Ti3Pd5 (No. 123), uniaxially strained by +2.4% along [100], zero transverse strain | HSE06 | density of states within about 0.2 eV of the Fermi level 0.469 states/eV per atom | energy relative to the unstrained cell 5.770 meV/atom | uniaxial stress, positive in tension 4.957 GPa
A15 V3Co | r²SCAN+rVV10 | density of states within about 0.2 eV of the Fermi level 0.637 states/eV per atom
Au5Cu3 (No. 107) | r²SCAN | density of states within about 0.2 eV of the Fermi level 0.261 states/eV per atom
La4GeSi3 (No. 25), (001) in-plane biaxial strain of +1.5%, no out-of-plane cell relaxation | PBEsol | density of states within about 0.2 eV of the Fermi level 0.936 states/eV per atom | energy relative to the unstrained cell 5.792 meV/atom | mean in-plane stress, positive in tension 2.351 GPa